Simulation summary

WSi2 [I4/mmm], Y on W's site | PBEsol on r2SCAN geometries (remark: not checked against measurements; may not be converged with the cell's size) | Y impurity formation energy, referenced to bulk Y and bulk W: 2.54 eV
Mo2C [Pbcn], Bi on Mo's site, rich limits set by the pure elements or spontaneous vacancies, ignoring other compounds | DFT-r2SCAN (remark: not checked against measurements) | defect formation energy of dissolved Bi, Mo-rich chemical potentials, bulk Bi reference: 5.42 eV | defect formation energy of dissolved Bi, C-rich chemical potentials, bulk Bi reference: 5.17 eV
molybdenum phosphide [P-6m2, No. 187], Ga substitutional on Mo (Ga_Mo) | PBEsol on r2SCAN geometries (remark: not checked against measurements) | Ga impurity formation energy, referenced to bulk Ga and bulk Mo: 3.53 eV
NbB2 [P6/mmm], interstitial W | DFT-r2SCAN (remark: not checked against measurements; the ideal crystal is unstable in this method; it pushes an atom of B off its site) | dissolution energy of W, referenced to bulk W: 10.42 eV
dititanium nitride [P4_2/mnm, No. 136], S trapped at a vacancy of Ti, S neighboring 5 Ti and 4 N, vacancy creation included, reference states: S2(g) for added S, elemental titanium for removed Ti | RPBE on rescaled r2SCAN geometries (remark: not checked against measurements) | energy of solution ΔE_sol (ZPE not included): 1.85 eV | ZPE-corrected solution energy (ZPE from r2SCAN): 1.89 eV
TaSi2 [P6222], P trapped at a vacancy of Ta, P next to 7 Si and 2 Ta, including the vacancy's formation, P taken from P2 gas, removed Ta referred to the pure element | PBEsol on rescaled r2SCAN geometries (remark: not checked against measurements) | energy of solution ΔE_sol (ZPE not included): 2.91 eV | ZPE-corrected solution energy (ZPE from r2SCAN): 2.93 eV
tantalum [P4_2/mnm, No. 136], S interstitial defect (S_i), lowest-energy site, S coordinated by 7 Ta, S from H2S with H2 released | RPBE on rescaled r2SCAN geometries (remark: not checked against measurements) | energy of solution ΔE_sol (ZPE not included): 0.03 eV | ZPE-corrected solution energy (ZPE from r2SCAN): -0.04 eV
excess Si atom in non-crystalline Ni50Ta50, geometry-optimized from the largest cavities, site average | RPBE on r2SCAN geometries (remark: not checked against measurements; a learned potential made the glass) | dissolution energy relative to bulk Si: -0.64 eV
amorphous Al3O3N, one Kr atom, at one cell's lowest site, centred 1.05 Å from the nearest atom of the undisturbed glass, closest contact Kr to Al 2.58 Å | PBE0-D3(BJ) on r2SCAN+rVV10 geometries (remark: not checked against measurements; a learned potential made the glass; bonds of the glass change) | solution energy E_sol (gas-phase reference, negative = bound): 1.90 eV
zirconium carbide [Fm-3m, No. 225], Zn substitutional on Zr (Zn_Zr), chemical potentials bounded by the elemental phases or spontaneous vacancy formation, competing compounds not considered | PBEsol on r2SCAN geometries (remark: not checked against measurements) | defect formation energy of dissolved Zn, Zr-rich chemical potentials, bulk Zn reference: 5.69 eV | defect formation energy of dissolved Zn, C-rich chemical potentials, bulk Zn reference: 4.73 eV
TiSi2 [Fddd], I trapped at a vacancy of Ti, I next to 4 Ti and 10 Si, one Si atom moved from its own site to a site of Ti, including the vacancy's formation, I taken from HI with release of H2, removed Ti referred to the pure element | DFT-r2SCAN (remark: not checked against measurements) | energy of solution ΔE_sol (ZPE not included): 6.67 eV | solution energy E_sol including zero-point energy: 6.69 eV
an extra Sb atom in amorphous WSi2, relaxed from the largest voids, mean over sites | DFT-r2SCAN (remark: not checked against measurements; a learned potential made the glass) | dissolution energy relative to bulk Sb: 1.69 eV
vanadium nitride [P-6m2, No. 187], Mo substitutional on vanadium (Mo_V), chemical potentials bounded by the elemental phases or spontaneous vacancy formation, competing compounds not considered | DFT-r2SCAN (remark: not checked against measurements) | defect formation energy of dissolved Mo, V-rich chemical potentials, bulk Mo reference: 1.29 eV | defect formation energy of dissolved Mo, N-rich chemical potentials, bulk Mo reference: -1.41 eV
WC [P-6m2], interstitial S, most stable site, S taken from S2 gas | PBEsol on rescaled r2SCAN geometries (remark: not checked against measurements) | energy of solution ΔE_sol (ZPE not included): 4.90 eV | ZPE-corrected solution energy (ZPE from r2SCAN): 4.96 eV
molybdenum disilicide [I4/mmm, No. 139], B trapped at a vacancy of Si, B coordination: 5 Si + 5 Mo, vacancy E_f included, reference states: α-B (rhombohedral) and pure Si | PBEsol on rescaled r2SCAN geometries (remark: not checked against measurements; vacancy energies converge slowly with the cell's size in this crystal) | energy of solution ΔE_sol (ZPE not included): 1.72 eV
niobium disilicide [P6_222, No. 180], Zn substitutional on Si (Zn_Si), chemical potentials bounded by the elemental phases or spontaneous vacancy formation, competing compounds not considered | PBEsol on r2SCAN geometries (remark: not checked against measurements) | defect formation energy of dissolved Zn, Nb-rich chemical potentials, bulk Zn reference: 0.04 eV | defect formation energy of dissolved Zn, Si-rich chemical potentials, bulk Zn reference: 1.03 eV
excess Mo atom in non-crystalline As2Se3, total charge +5, EF halfway between the band edges, sample mean over cells with the metal at each cell's lowest-energy site | DFT-r2SCAN (remark: not checked against measurements; a learned potential made the glass; the guest binds to a flaw of the glass in some cells) | dissolution energy relative to bulk Mo: 3.76 eV | E_sol (ref. free Mo atom): -1.86 eV
Mo3Al [Pm-3n, No. 223], Mg substitutional on Mo (Mg_Mo), chemical potentials bounded by the elemental phases or spontaneous vacancy formation, competing compounds not considered | DFT-r2SCAN (remark: not checked against measurements) | defect formation energy of dissolved Mg, Mo-rich chemical potentials, bulk Mg reference: 1.85 eV | defect formation energy of dissolved Mg, Al-rich chemical potentials, bulk Mg reference: 1.51 eV
ruthenium monosilicide [Pm-3m, No. 221], Zn substitutional on Si (Zn_Si), chemical potentials bounded by the elemental phases or spontaneous vacancy formation, competing compounds not considered | RPBE on r2SCAN geometries (remark: not checked against measurements; may not be converged with the cell's size) | defect formation energy of dissolved Zn, Ru-rich chemical potentials, bulk Zn reference: -0.14 eV | defect formation energy of dissolved Zn, Si-rich chemical potentials, bulk Zn reference: 0.33 eV
excess Pd atom in non-crystalline Ru46W28N26, geometry-optimized from the largest cavities, site average | PBEsol on r2SCAN geometries (remark: not checked against measurements; a learned potential made the glass; the glass settled further at some sites) | dissolution energy relative to bulk Pd: 0.39 eV
hafnium carbide [Fm-3m, No. 225], Zn substitutional on Hf (Zn_Hf) | optB86b-vdW on r2SCAN geometries (remark: not checked against measurements) | Zn impurity formation energy, referenced to bulk Zn and bulk Hf: 6.54 eV
amorphous MgSiO3, one N2 molecule, at one cell's lowest site, centred 2.3 Å from the nearest atom of the undisturbed glass, closest contact N to Mg 2.39 Å | r2SCAN on r2SCAN+rVV10 geometries (remark: not checked against measurements; a learned potential made the glass; bonds of the glass change) | solution energy E_sol (gas-phase reference, negative = bound): 0.56 eV
excess Y atom in non-crystalline Ru70Ta30, geometry-optimized from the largest cavities, site average | RPBE on r2SCAN geometries (remark: not checked against measurements; a learned potential made the glass) | dissolution energy relative to bulk Y: 0.85 eV | E_sol at the saddle point of the easiest hop, referenced to bulk Y: 2.63 eV
iridium oxide [P4_2/mnm, No. 136], Li substitutional on Ir (Li_Ir) | DFT-r2SCAN (remark: not checked against measurements) | Li impurity formation energy, referenced to bulk Li and bulk Ir: -1.13 eV